Calculated properties

According to hybrid DFT (HSE06), the (110) surface plane of tetragonal PtAg₃Zn₄ (#123) (6.1 Å thick film) has a theoretical E_gap of 0.00 eV. At the r2SCAN+SOC level, the (11-20) surface plane of rhombohedral Ag₃Cu₄ (#166) (4.1 Å thick film) (remark: doubtful: the k-mesh, or the interpolation on it, may be too coarse) shows a density of states N(E) averaged over approximately E_F ± 0.2 eV of 0.254 states/eV per atom.